Calculated properties

Cu₂O (red copper oxide) (#224), substitutional Zn impurity at the Cu site, 1 in 16 | DFT (PBEsol) | a: 4.259 Å | mean dopant-site bond length (CN = 2): 1.963 Å | ΔV/V (per-atom volumes): 0.657 %
Cs₂InAlBr₄Cl₂ (#139) | HSE06@PBE | theoretical Eg: 2.74 eV
CuIn₂ (#12), (010) surface plane, 5.2 Å film | DFT (PBEsol) (remark: doubtful) | density of states N(E) averaged over approximately EF ± 0.2 eV: 0.555 states/eV per atom
Mo₄Se₇S (#160), 2D sheet, 2 layers | rev-vdW-DF2 (remark: doubtful) | IP: 5.23 eV
TiRuO₄ (#65), (010) surface plane, 13.3 Å film | DFT (PBE) | average distance from each atom to its closest neighbor: 1.920 Å | extent of the slab's atomic coordinates along the surface normal: 12.65 Å | shortest nearest-neighbor distance: 1.809 Å
Pt2Ga3 (P-3m1), (0001) surface, 5.3 Å film | DFT (PBEsol) | average distance from each atom to its closest neighbor: 2.579 Å | extent of the slab's atomic coordinates along the surface normal: 3.475 Å | shortest nearest-neighbor distance: 2.563 Å
Co₄NiPt₃B₄ (#38) | DFT (PBE) (remark: doubtful: it includes the strain energy of another functional's geometry) | enthalpy of formation: -0.11 eV atom⁻¹
GdCuAl₃ (#107), (100) surface plane, 6.2 Å film | DFT (PBEsol) | workfunction: 4.14 eV
GeSi₃C₃Sn (#156), (112̄0) surface plane, 8.3 Å film | DFT-LDA | CBM depth below vacuum: 4.54 eV
CoNiSi₄ (#12), (100) surface plane, 6.2 Å film | DFT (PBEsol) | average distance from each atom to its closest neighbor: 2.270 Å | extent of the slab's atomic coordinates along the surface normal: 4.416 Å | shortest nearest-neighbor distance: 2.247 Å
germanium-I, (110) surface plane, 4.0 Å film, hydrogen-capped | SCAN | theoretical Eg: 2.07 eV
SrLaI₄ (#15), (001) surface plane, 6.2 Å film | PET-OMat-S (machine-learned potential) | surface energy per unit area: 0.19 J/m^2